gallium aluminum antimonide (GaAlSb2) [No. 115], yttrium replacing gallium, alloy with ordered site occupancies
functional: r2SCAN+rVV10 with HSE06 band edges
only stable charge: 0.00 e

zinc-blende cadmium sulfide [No. 216], strontium replacing cadmium
functional: HSE
only stable charge: 0.00 e

zinc-blende indium antimonide [No. 216], rhodium replacing indium
functional: HSE
remark: this method missed its lab check
only stable charge: 0.00 e

rhombohedral Bi2Se3 [R-3m], Mo on Bi's site
functional: DD-RSH-CAM
remark: this method missed its lab check
only stable charge: 0.00 e

silicon carbodiimide nitride [No. 41], potassium at an interstitial site
functional: r2SCAN with HSE06 band edges
remark: a lower state may be missing; the carriers may be the host's own; a further charge may be stable
only stable charge: 1 e

magnesium zinc selenide (MgZn7Se8) [No. 216], nickel replacing magnesium, alloy with ordered site occupancies
functional: DD-RSH-CAM
remark: this method missed its lab check
only stable charge: 0.00 e

zinc-blende gallium antimonide [No. 216], argon at an interstitial site
functional: DD-RSH-CAM
remark: a lower state may be missing; this method missed its lab check
only stable charge: 0.00 e